Calculated properties

Crystal; Symmetry; Case; Functional; Energy relative to the unstrained cell [meV/atom]; Uniaxial stress, positive in tension [GPa]
KAlSeTe; I2_12_12_1; uniaxially strained by +1.2% along [010]; r²SCAN; 0.574; 0.472